{"compound": "hexagonal LaRh6Sn4", "space_group": "P-6m2", "method": "HSE12s", "electronic density of states near the Fermi level (within about 0.4 eV) [states/eV per atom]": 0.324}
{"compound": "monoclinic C4Ge3Si6Sn", "space_group": "Cm", "system": "Vac_C⁰ center (site 1 of 4), cell size N_atoms = 42", "method": "r2SCAN", "remark": "doubtful: a label or description may not fit the structure that was computed", "electronic density of states near the Fermi level (within about 0.4 eV) [states/eV per atom]": 0.170}
{"compound": "monoclinic Al2CoPt", "space_group": "P2_1", "method": "HSE06", "electronic density of states near the Fermi level (within about 0.4 eV) [states/eV per atom]": 0.185, "degree of spin polarisation around E_F [%]": -29.96, "maximum site-projected spin moment [μ_B]": 1.530, "mixing enthalpy with respect to P213 PtAl and P213 CoAl [meV/atom]": -150.1}
{"compound": "tetragonal C4Nb2TaTi", "space_group": "P4/mmm", "method": "GAM", "electronic density of states near the Fermi level (within about 0.4 eV) [states/eV per atom]": 0.346}
{"compound": "tetragonal InMgNi2", "space_group": "P4/mmm", "method": "HSE06", "electronic density of states near the Fermi level (within about 0.4 eV) [states/eV per atom]": 0.403}
{"compound": "cubic CrCu3Se4", "space_group": "P-43m", "system": "Ga_Cr center, 1/4 substitution", "method": "r2SCAN", "electronic density of states near the Fermi level (within about 0.4 eV) [states/eV per atom]": 0.554, "degree of spin polarisation around E_F [%]": 22.30, "total magnetic moment per cell [μ_B]": 2.331, "maximum site-projected spin moment [μ_B]": 1.788}
{"compound": "trigonal HfIn7Pt12", "space_group": "P3m1", "system": "two widely spaced dopants", "method": "r²SCAN-L", "electronic density of states near the Fermi level (within about 0.4 eV) [states/eV per atom]": 0.262}
{"compound": "rhombohedral NZnZr2", "space_group": "R-3m", "system": "Ti_Zr center, 1/14 substitution", "method": "r2SCAN", "electronic density of states near the Fermi level (within about 0.4 eV) [states/eV per atom]": 0.441}
{"compound": "rhombohedral La3Ru2", "space_group": "R-3c", "method": "HSE06", "electronic density of states near the Fermi level (within about 0.4 eV) [states/eV per atom]": 0.438}
{"compound": "cubic Cr2MnTi", "space_group": "F-43m", "system": "Vac_Ti⁰ center, cell size N_atoms = 32", "method": "r2SCAN", "remark": "doubtful: the cells may be in different spin or electronic states, so their differences needn't come from the stated change", "electronic density of states near the Fermi level (within about 0.4 eV) [states/eV per atom]": 0.673, "total magnetic moment per cell [μ_B]": 9.498}
{"compound": "trigonal In2Te", "space_group": "P-3m1", "system": "In_i⁰ center, cell size N_atoms = 54", "method": "r²SCAN+SOC", "remark": "doubtful", "electronic density of states near the Fermi level (within about 0.4 eV) [states/eV per atom]": 0.299}
{"compound": "tetragonal CdSn4Te5", "space_group": "I4/mmm", "system": "Cd_Te⁰ center (next to 4 Cd and 2 Sn), cell size N_atoms = 50", "method": "PBEsol", "electronic density of states near the Fermi level (within about 0.4 eV) [states/eV per atom]": 0.220}
{"compound": "tetragonal CoGeY", "space_group": "P4/nmm", "system": "Vac_Y⁰ center, cell size N_atoms = 24", "method": "r2SCAN", "electronic density of states near the Fermi level (within about 0.4 eV) [states/eV per atom]": 0.731}
{"compound": "rhombohedral Al3PdZr2", "space_group": "R-3m", "system": "Ti_Zr center, 1/8 substitution", "method": "HSE06", "electronic density of states near the Fermi level (within about 0.4 eV) [states/eV per atom]": 0.628}
{"compound": "Bi2Te3-type In2Te3", "system": "Na_In center, 1/14 substitution", "method": "r²SCAN+rVV10", "remark": "doubtful: the cells may differ in a second way, such as a distortion that only some of them made, so their differences needn't come from the stated change", "electronic density of states near the Fermi level (within about 0.4 eV) [states/eV per atom]": 0.372}
{"compound": "zircon-type CrO4Pr", "method": "r2SCAN", "remark": "doubtful: the run may have ended in a false, metastable or unconverged electronic or spin state", "electronic density of states near the Fermi level (within about 0.4 eV) [states/eV per atom]": 1.123}
{"compound": "orthorhombic Al7Au16Ge", "space_group": "Cmmm", "system": "intermediate pair", "method": "HSE06", "electronic density of states near the Fermi level (within about 0.4 eV) [states/eV per atom]": 0.210}
{"compound": "Ta3Sn", "space_group": "Pm-3n", "system": "Cd substituting for Ta, 1 in 24", "method": "HSE06", "electronic density of states near the Fermi level (within about 0.4 eV) [states/eV per atom]": 0.592}
{"compound": "tetragonal Au3Ni", "space_group": "P4/mmm", "method": "r²SCAN+SOC", "remark": "doubtful: the average over energy may be far from the value at the Fermi level itself, and can even change the other way", "electronic density of states near the Fermi level (within about 0.4 eV) [states/eV per atom]": 0.848}
{"compound": "monoclinic Ga4Pd8Y", "space_group": "C2/m", "system": "Hg_Ga center, 1/8 substitution", "method": "TASK", "electronic density of states near the Fermi level (within about 0.4 eV) [states/eV per atom]": 0.354}
{"compound": "Y3Au2Ag", "space_group": "P4/mmm", "system": "neutral Au vacancy, 24-atom cell", "method": "PBEsol", "electronic density of states near the Fermi level (within about 0.4 eV) [states/eV per atom]": 0.785}
{"compound": "orthorhombic IrRh2W", "space_group": "Amm2", "system": "Rh_W⁰ center (site 1 of 2), cell size N_atoms = 32", "method": "HISS", "electronic density of states near the Fermi level (within about 0.4 eV) [states/eV per atom]": 0.529}
{"compound": "L12 Al3Sc", "system": "Vac_Al⁰ center, cell size N_atoms = 32", "method": "rSCAN", "electronic density of states near the Fermi level (within about 0.4 eV) [states/eV per atom]": 0.329}
{"compound": "δ-AuSn", "system": "Re-on-Sn substitution, 1 out of 16", "method": "v2-sregTM", "electronic density of states near the Fermi level (within about 0.4 eV) [states/eV per atom]": 0.417, "degree of spin polarisation around E_F [%]": -4.40, "maximum site-projected spin moment [μ_B]": 2.158}